- CdPb₄Se₃Te₂ (space group Cm): GGA-PBEsol volume 29.5 Å^3/atom